Calculated properties

wurtzite-stannite Cu2MgSiS4 by r2SCAN+rVV10 => shear modulus 31 GPa, Young's modulus 82 GPa
TlScMo2O8 (P-3m1) by r2SCAN+rVV10 => shear modulus 20 GPa, Young's modulus 51 GPa
BeGa2O4 (Pnma) by r2SCAN+U => shear modulus 115 GPa, Young's modulus 293 GPa
ordered ZnTe0.25S0.75 (Pmn2_1) by r2SCAN+rVV10 => shear modulus 32 GPa, Young's modulus 83 GPa
Pd4GaSn (Pmn21) by DFT-r2SCAN => shear modulus 46 GPa, Young's modulus 124 GPa
YAu2Zn3 (P6/mmm) by DFT-r2SCAN => shear modulus 47 GPa, Young's modulus 124 GPa
La3BiO6 (I2_13) by DFT-r2SCAN => shear modulus 37 GPa, Young's modulus 99 GPa
LaPdSn (Pnma) by DFT-PBEsol => shear modulus 28 GPa, Young's modulus 76 GPa